{"formula": "rhombohedral AcMgPbI", "sg": "R-3m", "xc": "r²SCAN+rVV10", "computed layer band gap [eV]": 0.91, "computed layer least direct gap [eV]": 1.20, "computed layer band gap with spin-orbit coupling [eV]": 0.60}